Simulation summary

Q: What does a learned potential, Reuss's bound at 300 K, on a structure that the potential relaxed and DFT didn't give for OsSbTa (F$\bar{4}$3m)?
A: The Reuss bulk modulus at 300 K from a machine-learning interatomic potential is 203 GPa.

Task: estimate the a learned potential, Reuss's bound at 300 K, on a structure that the potential relaxed and DFT didn't result for Ge$_{2}$Sm$_{2}$Zn (P4/mbm).
Answer: Reuss bulk modulus at 300 K from a machine-learning interatomic potential 69.2 GPa

Task: estimate the PET-MAD, Reuss's bound at 300 K (on a structure that the potential relaxed and DFT didn't) result for Ge$_{2}$IrTh$_{2}$ (C2/m).
Answer: Reuss bulk modulus at 300 K from a machine-learning interatomic potential 102 GPa

Task: estimate the a learned potential, Reuss's bound at 300 K, on a structure that the potential relaxed and DFT didn't result for BaPt$_{4}$Sb$_{12}$ (Im$\bar{3}$).
Answer: Reuss bulk modulus at 300 K from a machine-learning interatomic potential 85.2 GPa

Q: What does a learned potential, Reuss's bound at 300 K, on a structure that the potential relaxed and DFT didn't give for Bi$_{5}$Gd$_{3}$Ti (P6$_{3}$/mcm)?
A: The Reuss bulk modulus at 300 K from a machine-learning interatomic potential is 64.2 GPa.

Q: What does a learned potential, Reuss's bound at 300 K, on a structure that the potential relaxed and DFT didn't give for BSnZr$_{2}$ (P6$_{3}$/mmc)?
A: The Reuss bulk modulus at 300 K from a machine-learning interatomic potential is 116.9 GPa.

Task: estimate the a learned potential, Reuss's bound at 300 K, on a structure that the potential relaxed and DFT didn't result for AsCaKO$_{3}$ (P2$_{1}$3).
Answer: Reuss bulk modulus at 300 K from a machine-learning interatomic potential 38.7 GPa

Q: What does a learned potential, Reuss's bound at 300 K, on a structure that the potential relaxed and DFT didn't give for BrCs$_{2}$Nb$_{3}$Sn$_{5}$ (R$\bar{3}$m)?
A: The Reuss bulk modulus at 300 K from a machine-learning interatomic potential is 14.2 GPa.